r2SCAN+SOC predicts that the (110) surface plane of ordered Ga0.5Al0.5N (P4/mmm, #123) (12.4 Å thick) has an electron affinity of 3.0 eV.
SevenNet-l3i5+D3(BJ) (machine-learned potential) predicts that As substituting for Se (site 3 of 4) in TiSnSe4 (P3m1) (1 in 16) has a substitution energy of 1.3 eV.
r2SCAN predicts that Fe3Ni4 (R3m, #160) has a density of states within about 0.4 eV of the Fermi level of 0.922 states/eV per atom, a spin polarisation near the Fermi level of -69.83 % and a largest spin moment on one atom of 2.920 μB.
r2SCAN+rVV10+SOC predicts that the (010) surface plane of B2NbTi (Amm2, #38) (4.9 Å thick) has a work function of 4.0 eV.
PET-MAD-S 1.6 (machine-learned potential) predicts that Hf5N6Zr (C2/m, #12) has an energy of formation of -1.9 eV per atom.
r2SCAN predicts that a neutral N interstitial in GeSiN2O (Cc) (30-atom cell, from the pure elements) (remark: doubtful: it includes the strain energy of another functional's geometry) has a defect formation energy of 3.8 eV.
Measurements on GaP (cubic, F-43m) find an electron affinity of 4 eV. r2SCAN gives the (10-10) surface of wurtzite GaP (P63mc) (10.0 Å film) an electron affinity of 3.8 eV.
PET-OMAD-S+D3(BJ) (machine-learned potential) gives S7Se2 (P1, #1) an energy of formation of -0.1 eV per atom.